crystal	space group	case	method	remark	electron effective mass m* [m_e]
SnHf2SiO8	Cmm2	-	DFT-PBEsol	-	0.46
trigonal ordered In₀.₇₅Ga₀.₂₅Se	P3m1	+1% [0001] uniaxial strain, lateral dimensions fixed	PBE+D3	-	0.08
trigonal ordered WS₁.₂₅Se₀.₇₅	P3m1	ε_biax = -1.5% in the (0001) plane	vdW-DF-cx	-	0.47
rhombohedral SrAl₂ZrO₆	R32	external pressure of 16 GPa	DFT-PBE	-	1.40
orthorhombic Pb₄SSeTe₂	Pmm2	+1.6% (001) biaxial strain, out-of-plane dimension fixed	DFT-PBEsol	doubtful: the result may have an error that comes from the set-up or the analysis	0.12
rhombohedral SnSi₆C₇	R3m	external pressure of 8 GPa	DFT-PBEsol	-	0.42
monoclinic ordered Hf₀.₅Zr₀.₅O₂	P2₁/m	ε_biax = +1.6% in the (001) plane	DFT-PBEsol	-	0.86
cubic CsKPdF₆	F-43m	-	DFT (LDA)	-	2.10